Simulation summary

Q: What does rVV10 give for CH3F2NOS (space group P-1, No. 2)?
A: The minimum optical phonon frequency ω_min at the Γ point (imaginary modes negative) is 37.38 cm^-1.

Task: estimate the PET-MAD-S 1.6+D3(BJ) (machine-learned potential) result for C28H12F4N4O2S2 (space group P-1, No. 2) (at 1 GPa).
Answer: minimum optical phonon frequency ω_min at the Γ point (imaginary modes negative) 47.55 cm^-1

Q: What does DFT-LDA give for FePt2Ni (space group P2/m, No. 10)?
A: The minimum optical phonon frequency ω_min at the Γ point (imaginary modes negative) is 72.72 cm^-1.

Q: What does PET-OMat-S (machine-learned potential) give for Ta5Rh4Co (space group P4/mmm, No. 123)?
A: The minimum optical phonon frequency ω_min at the Γ point (imaginary modes negative) is 42.42 cm^-1.

Task: estimate the SG4 result for TiSi (space group Cmmm) (+1.5% uniaxial strain along [001], other dimensions held).
Answer: minimum optical phonon frequency ω_min at the Γ point (imaginary modes negative) 146.9 cm^-1

Q: What does PET-MAD-S 1.6 (machine-learned potential) give for Mg4ZnSe2Te3 (space group Cm, No. 8)?
A: The minimum optical phonon frequency ω_min at the Γ point (imaginary modes negative) is 41.02 cm^-1.

Task: estimate the PET-MAD-S 1.6 (machine-learned potential) result for Zr5Bi (space group Cmmm, No. 65).
Answer: minimum optical phonon frequency ω_min at the Γ point (imaginary modes negative) 79.71 cm^-1

Task: estimate the MACE-MPA-0 (machine-learned potential) result for BiCuO2 (space group R-3m, No. 166).
Answer: minimum optical phonon frequency ω_min at the Γ point (imaginary modes negative) 71.39 cm^-1

Task: estimate the GGA-PBEsol result for AgCu2BiSe4 (space group I-42m, No. 121).
Answer: minimum optical phonon frequency ω_min at the Γ point (imaginary modes negative) 45.41 cm^-1

Task: estimate the GGA-PBEsol result for Ba3ZnP2O (space group P4/mmm).
Answer: minimum optical phonon frequency ω_min at the Γ point (imaginary modes negative) -127.1 cm^-1

Q: What does PET-MAD-S 1.6 (machine-learned potential) give for Pb4GeSe5 (space group I4, No. 79)?
A: The minimum optical phonon frequency ω_min at the Γ point (imaginary modes negative) is -45.68 cm^-1.

Q: What does MACE-MPA-0 (machine-learned potential) give for Ag5Sn2 (space group P4/mmm)?
A: The minimum optical phonon frequency ω_min at the Γ point (imaginary modes negative) is 49.82 cm^-1.

Q: What does r²SCAN give for Rb2CaHgF6 (space group Fm-3m, No. 225)?
A: The minimum optical phonon frequency ω_min at the Γ point (imaginary modes negative) is -69.26 cm^-1.

Task: estimate the r²SCAN result for WMn2Zn (space group P4/mmm) (remark: doubtful).
Answer: minimum optical phonon frequency ω_min at the Γ point (imaginary modes negative) 134.3 cm^-1

Task: estimate the PET-OMat-S (machine-learned potential) result for Ta8Nb2Ni (space group C2/m, No. 12).
Answer: minimum optical phonon frequency ω_min at the Γ point (imaginary modes negative) 73.14 cm^-1

Task: estimate the HISS result for UHg2 (space group P6/mmm) (remark: doubtful).
Answer: minimum optical phonon frequency ω_min at the Γ point (imaginary modes negative) -25.18 cm^-1

Task: estimate the r2SCAN+D3(BJ) result for Ca4PdCuZn2 (space group P-6m2, No. 187).
Answer: minimum optical phonon frequency ω_min at the Γ point (imaginary modes negative) 28.37 cm^-1

Task: estimate the Stillinger-Weber (force field) result for Hg2Zn5Te7 (space group I-4m2, No. 119).
Answer: minimum optical phonon frequency ω_min at the Γ point (imaginary modes negative) 25.90 cm^-1

Task: estimate the EAM (force field) result for Co4PtNi (space group P-6m2).
Answer: minimum optical phonon frequency ω_min at the Γ point (imaginary modes negative) 53.68 cm^-1

Q: What does GGA-PBEsol give for RbTl3I4 (space group Cmmm, No. 65)?
A: The minimum optical phonon frequency ω_min at the Γ point (imaginary modes negative) is 15.22 cm^-1.

Task: estimate the GGA-PBEsol result for ordered Sn0.5Si0.5O2 (space group F-43m, No. 216).
Answer: minimum optical phonon frequency ω_min at the Γ point (imaginary modes negative) -120.6 cm^-1, average ε∞ 2.255, long-wavelength index of refraction (isotropic average) 1.502 and birefringence (ne − no) 0.000

Task: estimate the MACE-MPA-0 (machine-learned potential) result for Fe3CoPd4 (space group C2/m, No. 12).
Answer: minimum optical phonon frequency ω_min at the Γ point (imaginary modes negative) 89.31 cm^-1

Q: What does r²SCAN give for CdScPdNi (space group F-43m, No. 216)?
A: The minimum optical phonon frequency ω_min at the Γ point (imaginary modes negative) is 113.0 cm^-1.

Q: What does HSE give for Rh2AuGe (space group Fm-3m, No. 225)?
A: The minimum optical phonon frequency ω_min at the Γ point (imaginary modes negative) is 129.4 cm^-1.